Computed values

cubic Na6GeI8 [Fm-3m] | r2SCAN+rVV10 | distance to the next valence band: 0.58 eV
tetragonal Y2Ba3O5F2 [I4/mmm] | r2SCAN | distance to the next valence band: 0.00 eV
monoclinic C9H8AgN5O3S2 [P2_1] | r2SCAN+rVV10 | distance to the next valence band: 0.01 eV
rhombohedral SnSrK2Cl6 [R3] | r2SCAN+rVV10 | distance to the next valence band: 1.52 eV
cubic rubidium telluride | r2SCAN+rVV10 | distance to the next valence band: 0.00 eV
trigonal Cd2MgO3 [P-3m1] | r2SCAN | distance to the next valence band: 0.00 eV
monoclinic ZrSc2Cs2S6 [C2/m] | r2SCAN+rVV10 | distance to the next valence band: 0.00 eV
tetragonal Sr3RaCl8 [I4/mmm] | r2SCAN+rVV10 | distance to the next valence band: 0.00 eV
MgSc2SnO6 [R3] | r2SCAN | distance to the next valence band: 0.00 eV
tetragonal TaCs2SeCl5 [I4mm] | r2SCAN+rVV10 | distance to the next valence band: 0.00 eV
monoclinic InAg2LaF8 [P2/m] | r2SCAN | distance to the next valence band: 0.06 eV
orthorhombic ZnBa2As2 [Cmc2_1] | r2SCAN+rVV10 | distance to the next valence band: 0.39 eV
SrCaCdBiAs [Cmc21] | r2SCAN+rVV10 | distance to the next valence band: 0.17 eV
triclinic C24H20O10S2 [P-1] | r2SCAN+rVV10 | distance to the next valence band: 0.26 eV
CuInIBr3 [P1] | r2SCAN+rVV10 | distance to the next valence band: 0.01 eV
orthorhombic InSbS4 [Imma] | r2SCAN | distance to the next valence band: 0.17 eV
rhombohedral NaSbTeS [R3m] | r2SCAN+rVV10 | distance to the next valence band: 0.60 eV
hexagonal Zn3ErP3 [P6_3/mmc] | r2SCAN | distance to the next valence band: 0.00 eV
monoclinic CsYN4H8 [C2/c] | r2SCAN | distance to the next valence band: 0.00 eV
tetragonal Pd2LaF11 [I4/mcm] | r2SCAN | distance to the next valence band: 0.07 eV
rhombohedral PbTl2P2O7 [R32] | r2SCAN | distance to the next valence band: 1.29 eV
monoclinic AgLiKBr3 [P2_1/m] | r2SCAN+rVV10 | distance to the next valence band: 0.00 eV
trigonal TiTlNaF6 [P312] | r2SCAN | distance to the next valence band: 1.65 eV
orthorhombic CuSm2FrS4 [Cmcm] | r2SCAN+rVV10 | distance to the next valence band: 0.00 eV
orthorhombic K4Br2ClF [Imma] | r2SCAN+rVV10 | distance to the next valence band: 0.08 eV
cubic AlRuNbMg [F-43m] | r2SCAN | distance to the next valence band: 0.00 eV
orthorhombic silver tetrafluoroaurate [Fddd] | r2SCAN | distance to the next valence band: 0.00 eV
monoclinic ordered GeSe0.5S1.5 [Cm] | r2SCAN+rVV10 | distance to the next valence band: 0.35 eV
orthorhombic HgAg2SeBr2 [Cmc2_1] | r2SCAN+rVV10 | distance to the next valence band: 0.19 eV
C34H30N4S2 [P-1] | r2SCAN+rVV10 | distance to the next valence band: 0.78 eV
monoclinic BiLiB2O5 [C2/c] | r2SCAN | distance to the next valence band: 0.17 eV
trigonal RbGeIO6 [P312] | r2SCAN | distance to the next valence band: 0.00 eV